{"compound": "D022 VPd3", "space_group": "I4/mmm", "method": "vdW-DF2", "lowest optical phonon at the zone centre (negative if imaginary) [cm⁻¹]": 116.6}